{"formula": "W on Ga's site with added H near the interface of amorphous SiO2 on β-Ga2O3(-201)", "case": "2.6 Å into β-Ga2O3 from interface 1", "xc": "HISS", "remark": "one site in one model; shallow levels aren't counted; includes a wider rearrangement of the stack; its depth differs with its charge", "stable charge with the Fermi level at the VBM of β-Ga2O3 [e]": 4, "stable charge with the Fermi level at the CBM of β-Ga2O3 [e]": 0.00}